First-principles data

Calculations on tungsten monoboride (P2<sub>1</sub>3) with DFT-PBE yield a density of 14.15 g/cm³, an energy above competing phases of 523 meV/atom, a cohesive energy of 7.17 eV/atom and a states at Fermi level of 0.52 per eV per atom. Measurements on WB (tetragonal, I41/amd) find a cohesive energy of 7.73 eV per atom (atomization energy from thermochemical data at 298 K). Measurements on WB (α, tetragonal, I41/amd) find a density of 16 g/cm³ (theoretical density).
Calculations on cesium hexafluoroniobate (Cmcm) with DFT-PBE yield a density of 2.01 g/cm³, an energy above competing phases of 15 meV/atom and a cohesive energy of 5.02 eV/atom.
Calculations on K<sub>2</sub>PdAs<sub>2</sub> (Cmcm) with DFT-HSE06 yield a computed band gap of 1.6 eV.
With r2SCANh, we obtain for RbLiLu<sub>2</sub>O<sub>4</sub> (R-3m) a computed band gap of 4.9 eV.
Calculations on KTaS<sub>3</sub> (P2<sub>1</sub>/m) with r2SCAN+rVV10 yield a density of 4.03 g/cm³, an energy above competing phases of -3 meV/atom and a cohesive energy of 4.99 eV/atom.
Calculations on MgMn<sub>4</sub>Te<sub>5</sub> (Cmcm) with r2SCAN+rVV10 yield a computed least direct gap of 1.05 eV.
With r2SCAN+U, we obtain for Cs<sub>4</sub>K<sub>3</sub>Fe<sub>2</sub>F<sub>11</sub> (I4/mmm) a density of 4.04 g/cm³ and an energy above competing phases of 28 meV/atom.
Calculations on GaV<sub>2</sub>O<sub>4</sub> (I4<sub>1</sub>/amd) with r2SCAN+U yield a formation energy of -2.4 eV/atom.
Calculations on LiNdO<sub>2</sub> (Pmmn) (permittivity: PBEsol) with an optimally tuned hybrid with PBEsol's permittivity (remark: 4f levels left out) yield a computed band gap of 4.4 eV.
Calculations on NiPdO<sub>2</sub> (P6<sub>3</sub>/mmc) with DFT-r2SCAN yield a density of 7.68 g/cm³, an energy above competing phases of -20 meV/atom, a cohesive energy of 4.51 eV/atom and a states at Fermi level of 0.35 per eV per atom.
Calculations on CoMnF8 (P-1) with r2SCAN+U yield a volume of 12 Å³/atom.
With r2SCAN+rVV10, we obtain for MoOCl (P2<sub>1</sub>/m) a volume of 16 Å³/atom.